When Pd3Hg4Pb3 (space group Im-3m, No. 229) is calculated with r2SCAN+rVV10, the elastic shear modulus is 11 GPa and the modulus of elasticity in tension is 30 GPa.

We ran r2SCAN on L11 NiCu (space group R-3m) and found that its theoretical band gap is 0.00 eV.

When PbTi2SnO6 (space group Pmm2) is calculated with r2SCAN, the mean atomic volume is 13.4 A^3/atom.

When PbLa2S4 (space group I-42d) is calculated with HSE06, the theoretical minimum direct band gap is 3.07 eV.